Ta3Mo3N4 (001) surface (#99) | BEEF-vdW, on RPBE's structures | ΔE_CO* (BEEF-vdW) -0.83 eV